- Ti6TaIn3 [No. 11]: r2SCAN meta-GGA electrons per atom (filled shells, In 5p) 2.6, band centre from the Fermi level (filled shells, In 5p) -2.62 eV
- LaYSc2S4 [P2/m]: r2SCAN meta-GGA electrons per atom (filled shells, La 5d) 2.3, electrons per atom (filled shells, La 4f) 0.2, band centre from the Fermi level (filled shells, La 4f) -2.62 eV, electrons per atom (filled shells, Y 4d) 2.1, electrons per atom (filled shells, Sc 3d) 1.9, band centre from the Fermi level (filled shells, Sc 3d) -3.44 eV
- NdNi4B [P6/mmm]: r2SCAN meta-GGA electrons per atom (filled shells, Nd 5d) 2.4, band centre from the Fermi level (filled shells, Nd 5d) -3.01 eV, electrons per atom (filled shells, Ni 3d) 8.8, band centre from the Fermi level (filled shells, Ni 3d) -2.10 eV, electrons per atom (filled shells, B 2p) 2.6, band centre from the Fermi level (filled shells, B 2p) -4.35 eV
- Li2Ca3Al [No. 164]: r2SCAN meta-GGA electrons per atom (filled shells, Al 3p) 3.6, band centre from the Fermi level (filled shells, Al 3p) -1.05 eV